formula, space group, method, e-ph coupling parameter λ from the r²SCAN meta-GGA
LiNi2Si, Fm-3m, linear response in r2SCAN, 0.28